r2SCAN meta-GGA run on ZrV2O7 [Pa-3] finished: volumetric mass density = 2.86 g cm⁻³, decomposition energy ΔE_d (compound minus competing phases) = -37 meV atom⁻¹, E_coh = 6.38 eV atom⁻¹; vs experimental value: density = 3.0223 g/cm³ (cubic, ceramic, 300 K, XRD Rietveld refinement)
GGA-PBE run on NaAgSn2Te3 [#160] finished: volumetric mass density = 5.48 g cm⁻³, decomposition energy ΔE_d (compound minus competing phases) = 53 meV atom⁻¹, E_coh = 2.80 eV atom⁻¹
rev-vdW-DF2 run on In2(NO2)Cl5 [#1] finished: volumetric mass density = 3.24 g cm⁻³, decomposition energy ΔE_d (compound minus competing phases) = 76 meV atom⁻¹
r2SCAN meta-GGA run on BaLa2MgO5 [#140] finished: volumetric mass density = 6.21 g cm⁻³, decomposition energy ΔE_d (compound minus competing phases) = 28 meV atom⁻¹, E_coh = 6.17 eV atom⁻¹